formula	space group	system	functional	remark	result
zinc-blende AsGa	F-43m, cubic	Te_As defect, most favourable atomic arrangement for each defect charge	r²SCAN	-	principal value of the isotropic elastic dipole tensor, P, for q = +1 and E_F = E_VBM (positive = expansive) 6.4 eV
zinc-blende GaP	-	Ga_P defect, most favourable atomic arrangement for each defect charge	DD-r2SCAN	not checked against measurements	principal value of the isotropic elastic dipole tensor, P, for q = -2 and E_F = E_VBM (positive = expansive) 4.9 eV